Calculated properties

* lithium yttrium selenide LiYSe2 (space group R-3m): r2SCAN elastic shear modulus 27 GPa, modulus of elasticity in tension 67 GPa
* GdZn3 (space group Pnma): PBE elastic shear modulus 33.7 GPa, modulus of elasticity in tension 87 GPa
* mercury cadmium telluride Hg2CdTe3 (space group R3m): r²SCAN+rVV10 elastic shear modulus 13 GPa, modulus of elasticity in tension 35 GPa
* intermetallic Mo3Be (space group Pm-3n): PBE elastic shear modulus 108.7 GPa, modulus of elasticity in tension 281 GPa
* thallium magnesium bromide Tl2MgBr4 (space group Cmmm): r²SCAN+rVV10 elastic shear modulus 9 GPa, modulus of elasticity in tension 23 GPa
* Ta2VGe6 (space group C222): r2SCAN elastic shear modulus 115.5 GPa, modulus of elasticity in tension 276 GPa
* intermetallic Ti2Sn (space group P63/mmc): r2SCAN elastic shear modulus 67 GPa, modulus of elasticity in tension 170 GPa
* alpha-K2ZnBr4: r²SCAN+rVV10 elastic shear modulus 5 GPa, modulus of elasticity in tension 13 GPa
* lithium scandium oxide LiScO2 (space group I41/amd): r2SCAN elastic shear modulus 87.3 GPa, modulus of elasticity in tension 214 GPa
* rubidium potassium holmium fluoride Rb2KHoF6 (space group P21/c): r²SCAN+rVV10 elastic shear modulus 13 GPa, modulus of elasticity in tension 36 GPa
* U3O8 (space group Cmcm): r²SCAN+U elastic shear modulus 59 GPa, modulus of elasticity in tension 157 GPa [measured: U3O8 (Amm2): Young's modulus = 172.2 GPa (293 K)]
* rutile RuO2: PBE elastic shear modulus 99 GPa, modulus of elasticity in tension 263 GPa
* scheelite-type NaReO4: r2SCAN elastic shear modulus 16.2 GPa, modulus of elasticity in tension 42 GPa
* lanthanum yttrium fluoride LaYF6 (space group Pmn21): r2SCAN elastic shear modulus 44 GPa, modulus of elasticity in tension 116 GPa
* intermetallic Li3Ba3Sn2Bi (space group P-6m2), ISPIN = 1: r2SCAN elastic shear modulus 20 GPa, modulus of elasticity in tension 47 GPa
* intermetallic Ti2MnCo (space group Fm-3m): r2SCAN elastic shear modulus 97.2 GPa, modulus of elasticity in tension 248 GPa